Simulation summary

Q: What does DLPNO-CCSD(T)/CBS//B3LYP-D4 plus ωB97M-V/SMD solvation give for the formation of CH3COOH and SiH2(OH)(OSiH3) from CH3C(O)OOH and SiH2(OH)(SiH3) in aqueous solution (undissociated molecules at 1 mol/L in pure water, no explicit solvent) (remark: checked against only a few measurements)?
A: The free energy of reaction ΔG_r (T = 25 °C) is -547.4 kJ mol⁻¹.

Task: estimate the optB88-vdW//rev-vdW-DF2 result for the reaction OH* → H* + O* on Al-terminated Al3Ti(110) (remark: the same calculation in rev-vdW-DF2 missed its lab check).
Answer: forward activation barrier from the adsorbed reactant 0.56 eV

Task: estimate the ωB97M-V//ωB97X-D3(BJ) result for the gas-phase dissociation SiMe3Cl → SiMe3 + Cl (remark: not checked against measurements).
Answer: D_0 5.15 eV

Q: What does optB88-vdW//rev-vdW-DF2 give for the reaction CCHCHCO* → CHCHC* + CO* on Rh(211) (remark: the same calculation in rev-vdW-DF2 missed its lab check)?
A: The forward activation barrier from the adsorbed reactant is 0.22 eV.

Task: estimate the DFT (r2SCAN) result for Si_{N} in wurtzite gallium(III) nitride (net spin 0 μB at charge +3 and 1 μB at charge +2) (remark: it has rearranged away from the named sites; one charge is never the lowest (negative U); the same atoms are lower as another defect; such barriers missed their lab check, and real ones can be far lower).
Answer: E_b (Marcus), electron capture, q = +3 0.38 eV, classical barrier for hole capture at charge state +2 (configuration-coordinate diagram) 0.04 eV and activation barrier for capture of a hole at charge +2, Marcus model 0.03 eV

Q: What does HISS give for V_O near the SiO2/Si0.75Ge0.25(001) interface, Si0.75Ge0.25 strained to Si (2.7 Å into the amorphous SiO2 from interface 1, at a site bonded to 2 Si, Fermi level at the VBM of Si0.75Ge0.25, against O2 molecules) (remark: one site in one model; not converged with the cell's size; not checked against measurements)?
A: The E_f (q = +2) is 9.38 eV.

Q: What does ωB97X-D3(BJ) give for gaseous OsO3F (name: fluorotrioxoosmium)?
A: The highest Hirshfeld spin population among the oxygen atoms is 0.45 and the Hirshfeld atomic spin population of fluorine is 0.05.

Q: What does ωB97M(2) with measured sublimation enthalpies give for the reaction 2 Al(CH3)3(g) + MoO2I2(g) → Mo(s) + 2 AlI(g) + 2 CO(g) + H2(g) + 4 CH4(g) (remark: the same calculation in ωB97M-V missed its lab check)?
A: The reaction enthalpy ΔH at T = 298 K is 1.83 eV.

Q: What does rev-vdW-DF2//r2SCAN+rVV10 give for H2 adsorbed on hydroxylated monoclinic ZrO2(-111), with 4.5 bridging OH per nm², carrying the product of O-H* + MoO2Cl2 → O-MoO2Cl* + HCl (1.33 nm² cell) (remark: not checked against measurements; the precursor's own reaction is doubtful)?
A: The molecular ΔE_ads (negative for binding) is -0.15 eV.

Q: What does ωB97X-D3(BJ) give for gaseous AsBr⁻ (doublet, anion of: arsenic monobromide)?
A: The internuclear separation R(As–Br) is 2.425 Å.

Task: estimate the DFT (r2SCAN) result for an In atom (bonded to 4 O and 1 H; to 5 O without the defect; 2.19 Å from the defect) at an O vacancy holding two H (charge +2; as one H on metal and a hydroxyl; the missing O was bonded to 2 In, 1 Ga and 1 Zn; nearest metals Ga at 1.7 Å, Zn at 2.2 Å, In at 2.3 Å, In at 2.3 Å and In at 3.7 Å) in amorphous InGaZnO4 (cooled at 270 K/ps) (remark: not checked against measurements; a learned potential made the glass; without the cell's charged background, about 0.2 eV higher per unit of positive charge; with the core hole its sign may differ).
Answer: initial-state ΔBE(In 1s) vs. the In mean in the defect-free film 0.52 eV and In 1s binding energy shift in the initial-state approximation, relative to the same atom without the defect 0.56 eV

Q: What does PBEsol (partly with r2SCAN force constants) + T-matrix and Boltzmann transport give for C_{Sb} in B3 aluminum antimonide (charge -1, no free-carrier scattering, 1e20 defects/cm³) (remark: the same calculation in r2SCAN missed its lab check on dopants that give free carriers)?
A: The lattice thermal conductivity at room temperature with defect scattering from the mass difference only is 26.4 W/mK.

Q: What does DFT (r2SCAN) give for the migration of a substitutional Sb impurity atom into a neighboring V_Cu in Cu (copper) (Fm-3m, no. 225) (2.53 Å jump with fractional vector 0, 0.5, 0.5) (remark: not checked against measurements)?
A: The activation barrier for the jump is 0.52 eV.

Task: estimate the r2SCAN+rVV10 result for one cesium atom on an unsupported 1T-phase PtSe2 monolayer with one selenium vacancy on the upper side (remark: not checked against measurements).
Answer: through-layer migration barrier for an atom landing on the upper face, relative to its landing site 5.67 eV and penetration barrier from below, relative to the landing site 5.20 eV

Task: estimate the HSE06 (partly with r2SCAN force constants) + T-matrix and Boltzmann transport result for Se_{O} in wurtzite zinc(II) oxide (neutral, averaged over directions) (remark: the same calculation in r2SCAN missed its lab check).
Answer: κ_ph (T = 300 K, n_def = 1 × 10¹⁷ cm⁻³) 54.1 W/mK, 300 K lattice thermal conductivity at a defect density of 1E18 cm-3 53.5 W/mK, phonon contribution to the thermal conductivity at room temperature with 1 × 10¹⁹ defects per cm³ 49.3 W/mK, lattice thermal conductivity κ_L (300 K, 1e20 defects/cm³) 34.9 W/mK and 300 K lattice thermal conductivity at a defect density of 1E21 cm-3 16.5 W/mK

Q: What does r2SCAN+rVV10 give for the band of the symmetric Ru-O stretch of O bonded to three Ru (2 modes per cell) at the reacting site after the step O2 → O* + O* (O2 dissociates at its O-O bond) on clean Ru(0001) (1.0 nm² cell) (remark: not checked against measurements; the product may have lower forms)?
A: The integrated IR absorption intensity per cell, polarised along the surface normal is 7.8 km/mol.

Q: What does LC-ωPBE-D3(BJ)/SMD//B3LYP-D4 give for In–O scission in In2O3 by NH2OH(aq) (attacking atom: O, cluster model: In(OH)2(H2O)-OIn(OH)2(H2O)) (3 further explicit waters, etchant at 1 mol/L, a path on which the metal first binds the new group) (remark: this method missed its lab check; in ωB97M-V/SMD it lies below a neighboring minimum, so is no barrier from that side; includes the metal's uptake of water; the metal may hold too few waters; forms with a further bridge, which can be much lower, were left out)?
A: The free energy of the hydrogen-transfer transition state TS2 with respect to the isolated reactants at 25 °C is -34.1 kJ mol⁻¹.

Q: What does DFT-PBEsol give for Mg-doped m-HfO2 (P21/c), 6.25 cat% Mg, with 3.12% compensating O vacancies (clamped to the polar phase's (001) plane at 0% biaxial strain, in its own lowest orientation, one quasi-random Hf30Mg2O62 cell) (remark: not checked against measurements)?
A: The short lattice constant of the pseudocubic cell is 5.023 Å, the second-longest pseudocubic lattice parameter is 5.203 Å and the longest edge of the pseudocubic cell is 5.266 Å.

Task: estimate the rev-vdW-DF2//r2SCAN+rVV10 result for the etch step (*NH)(*O)2SiF + CH3F(g) → (*NH)(*O)SiF2 + *OCH3 (CH3F breaking the Si-O back bond; NH in place of one of the site's O neighbours) on α-cristobalite SiO2(101) slab terminated by 4.9 single Si–OH groups per nm² of surface (1.63 nm² cell) (remark: not checked against measurements).
Answer: adsorption energy of the pre-reaction complex (negative if exothermic) -0.42 eV, product energy relative to the separated reactants 1.11 eV and relative energy of the product at the best site found (separated reactants as zero) 0.35 eV

Task: estimate the r2SCAN ΔSCF result for S_{O} in HfZrO4 (HZO) (Pc, no. 7) (polar orthorhombic phase, Hf and Zr in alternate (001) planes, charge +2, on the O site with 2 Hf at 2.04 to 2.13 Å and 1 Zr at 2.17 Å, atom: S with 1 O at 1.70 Å, 2 Hf at 2.40 to 2.45 Å and 2 Zr at 2.55 to 3.07 Å, part of the defect) (remark: such values missed their lab check, which had only other elements).
Answer: S 2p core-level shift with respect to S_O in the 0 charge state 3.14 eV, initial-state component of the S 2p XPS chemical shift, referenced to sulfur substituting for oxygen in the 0 charge state 2.97 eV and final-state component of the S 2p CLS (vs. S_O with q = 0) 0.17 eV

Q: What does ωB97M-V//ωB97X-D3(BJ) give for the gas-phase dissociation MoClBr⁻ → MoCl + Br⁻ (remark: not checked against measurements)?
A: The ΔE of dissociation at 0 K is 2.50 eV.

Task: estimate the scalar-relativistic r2SCAN result for a pair of neutral S and Hg atoms in vacuum (lowest electronic state found, spin-unrestricted).
Answer: 2M_S at R = 0.3 Å 0.00, 2M_S at R = 0.35 Å 0.00, 2M_S at R = 0.4 Å 0.00, 2M_S at R = 0.45 Å 0.00, 2M_S at R = 0.5 Å 0.00 and 2M_S at R = 0.8 Å 0.00

Task: estimate the rev-vdW-DF2 result for the decomposition of surface-bound CH2C(O)O to surface-bound CH2CO and oxygen adatom on Pt(111) (remark: not checked against measurements).
Answer: energy change of the surface reaction, each species adsorbed on its own 0.04 eV

Task: estimate the r2SCAN+rVV10 result for a vacuum-separated HfO2 (-111) slab containing 5 cation layers and constructed from the monoclinic structure (space group P21/c) (with 5 H2O taken up on each face per 44 Å² cell) (remark: the same calculation in HSE06 missed its lab check; some molecules are loosely bound and turn easily; sensitive to the arrangement of H; the k-mesh can miss a band edge).
Answer: ionization energy (IE) from the bulk VBM to the mean vacuum level of the two faces 6.55 eV

Q: What does r2SCAN on r2SCAN+rVV10 geometries give for the reaction Al-O + HBr → Al-Br + H-O of one molecule with one Al-O bond in Al2O3 with an amorphous structure (at one 1.74 Å bond picked as typical, with the attacked Al bonded to 4 O, and the leaving O to 3 Al at angles of 114° and 116° to the bond) (remark: barely checked against measurements; a learned potential made the glass; other bonds change too; probably about 0.2 eV too low, to judge by coupled cluster on molecules; the search is unsure in glasses with a metal; the highest of 2 saddles; the attacked bond doesn't fully break; a higher saddle may lie on the way; the search may have missed a lower form)?
A: The TS energy (relative to the isolated molecule and bare glass) is 3.19 eV.

Q: What does DFT (r2SCAN) give for Si (Fd-3m) (in shear on (111) along [-1-12], other stresses relaxed) (remark: not checked against measurements; in r2SCAN an instability sets in before the peak)?
A: The shear strain (engineering) at peak stress is 24.5 %.

Task: estimate the DFT (r2SCAN) result for an O atom (bonded to 2 In and 2 Zn; 3.27 Å from the defect) at an O vacancy holding one H (charge -1; as H on metal; the missing O was bonded to 3 In and 1 Zn; nearest metals Zn at 1.9 Å, In at 2.2 Å, In at 2.2 Å, In at 2.8 Å and Zn at 3.5 Å) in a-InGaZnO (In:Ga:Zn = 2:1:1) (remark: such values missed their lab check; a learned potential made the glass; it may ionize in a larger cell; metals trap two of the electrons, and in HSE06 such forms are almost never as stable as charge +1).
Answer: oxygen-17 quadrupolar coupling C_Q -2.16 MHz and asymmetry parameter of the nuclear quadrupole interaction 0.56

Q: What does LC-ωPBE-D3(BJ)/SMD//B3LYP-D4 give for the aqueous cleavage of the B-O bond of B(OH)2-OPO(OH)2 (a cluster model of borophosphosilicate glass) by HF with H3O⁺ (3 further explicit waters, etchant at 1 mol/L, its parts already together, associative path) (remark: this method missed its lab check)?
A: The free energy of the pre-reaction complex with respect to the isolated reactants at 25 °C is 3.5 kJ mol⁻¹, the activation free energy from the separated reactants to the first transition state (B–F bond formation) at 25 °C is 36.2 kJ mol⁻¹, the ΔG of the adduct intermediate with respect to the separate reactants at 25 °C is -10.7 kJ mol⁻¹, the Gibbs energy at 25 °C of the second transition state, where the boron–oxygen bond breaks, referenced to infinitely separated reactants is 14.9 kJ mol⁻¹ and the product-complex free energy at 25 °C, referenced to the free reactants is -7.3 kJ mol⁻¹.

Q: What does transition-state theory on optB88-vdW//r2SCAN+rVV10 give for the reaction [C2H5O]* + Hf(NMe2)4 → NMe2* + [C2H5O]Hf(NMe2)3 (Hf(NMe2)4 = tetrakis(dimethylamido)hafnium) at a full inhibitor layer of ethanol (bound by EtOH → C2H5O* + ½ H2; 5.4 per nm²) on clean Co(0001) (1.47 nm² cell, gas at 10 Pa) (remark: not checked against measurements; an unconfirmed saddle; the separated products may be too high; with estimated vibrations)?
A: The lg(r_net / s⁻¹) per site, competing pathways excluded, T = 150 °C is -23.0, the lg(r_net / s⁻¹) per site, competing pathways excluded, T = 250 °C is -19.6 and the lg(r_net / s⁻¹) per site, competing pathways excluded, T = 350 °C is -17.3.

Task: estimate the one-shot HSE06 on r2SCAN+rVV10 orbitals and geometries result for a free-standing (100) film of 6 cation layers cut from rutile (P42/mnm) TiO2 (2×2 cell, with 3 HCl taken up on each face per 54 Å² cell) (remark: this method missed its lab check; sensitive to the arrangement of H; the k-mesh can miss a band edge).
Answer: ionisation energy from the bulk band edge (face with the higher vacuum level) 8.83 eV and bulk-referenced ionization potential on the side with the lower vacuum level 8.76 eV

Task: estimate the LAK ΔSCF on r2SCAN geometries result for the nearest metal to an H on metal at an O vacancy holding two H (charge 0) in In-Zn-O in the amorphous phase (In:Zn at. ratio 1:3) (remark: not checked against measurements; a learned potential made the glass; some sites include a lasting rearrangement of the glass).
Answer: avg. ΔBE(Zn 2p) (7 Zn sites, vs. mean Zn BE of the defect-free film) 0.17 eV, minimum Zn 2p core-level binding-energy shift over 7 Zn sites (relative to the Zn mean in the defect-free film) -0.03 eV, shift in Zn 2p core-electron binding energy (ΔCEBE) from the Zn average of the film without defects, maximum of 7 zinc sites 0.35 eV and 1σ spread of the Zn 2p core-level binding-energy shift over 7 sites where that atom is Zn 0.14 eV

Q: What does RPBE//rev-vdW-DF2 give for Si2H6(ads) → 2 SiH3(ads) on Ir(111) with 7.8 preadsorbed Si atoms per nm² (1.03 nm² cell)?
A: The reverse reaction barrier with respect to separately adsorbed products is 2.14 eV and the transition-state energy relative to the gas-phase reactant is 1.12 eV.